Task: estimate the r2SCAN result for Bi2ZnO6 (space group No. 162).
Answer: number of 6s electrons per bismuth atom in filled states 1.0, occupied Bi 6s band center relative to the valence band maximum -8.87 eV, number of 6p electrons per bismuth atom in filled states 1.1, occupied Bi 6p band center relative to the valence band maximum -3.87 eV, number of 3d electrons per zinc atom in filled states 9.9 and occupied Zn 3d band center relative to the valence band maximum -4.19 eV

Task: estimate the r2SCAN result for anyuiite (AuPb2).
Answer: plasma energy ħω_p 5.77 eV, rms Fermi velocity ⟨v_F²⟩^(1/2) 9.91 ×10⁵ m/s, product of resistivity and mean free path 15.1 ×10⁻¹⁶ Ω m², smallest intraband plasma frequency 5.42 eV, ωp,max 5.93 eV and best-axis ρλ 14.3 ×10⁻¹⁶ Ω m²

Q: What does HSE06 give for Fr3RbHg2F9 (space group P-3m1)?
A: The computed energy gap is 0.0 eV.

Q: What does r2SCAN give for Li4AlAsO6 (space group No. 5)?
A: The r2SCAN band gap without spin-orbit coupling is 4.97 eV.

Task: estimate the r2SCAN result for CaIr2ZnSi (space group No. 129).
Answer: real permittivity ε′ at 633 nm -0.24 and Im(ε) at 633 nm 23

Q: What does r2SCAN give for TaPt14Cu (space group No. 123)?
A: The ⟨q_Bader⟩(Ta) is 1.89 e, the ⟨q_Bader⟩(Pt) is -0.17 e and the ⟨q_Bader⟩(Cu) is 0.51 e.

Task: estimate the r2SCAN result for Fr2CmO3 (space group No. 36).
Answer: V/N 25 Å^3/atom

Task: estimate the r2SCAN+rVV10 result for Fr2RhO3 (space group Cmcm).
Answer: density-of-states mass of conduction electrons 22 m0, Nc at 300 K 2.5e+21 cm^-3, energy of the next same-spin conduction band above the lowest conduction band 0.44 eV, effective mass of a hole (m*h) 16 m0, mdh* 10 m0 and effective density of states for holes at T = 300 K 7.9e+20 cm^-3

Q: What does HSE06 give for Tl2Mn2InS6 (space group No. 12)?
A: The computed energy gap for one spin direction is 1.82 eV.

Task: estimate the r2SCAN+rVV10 result for C10H12F8 (space group No. 14).
Answer: conduction-band effective mass at 6° from the c axis 1.1 m0, effective electron mass in the b direction 2.6 m0 and effective mass of electrons at an angle of 6° to the normal of the (100) plane 3.5 m0

Task: estimate the r2SCAN result for SrPdZn2 (space group No. 166).
Answer: formation enthalpy -0.5 eV atom⁻¹

Q: What does r2SCAN+U give for Sr2MnTiO5 (space group Ima2)?
A: The largest spin magnetic moment in an atom-centered sphere is 3.93 μB and the E(best non-AM order) − E(best AM order) is -2.6 meV per magnetic atom.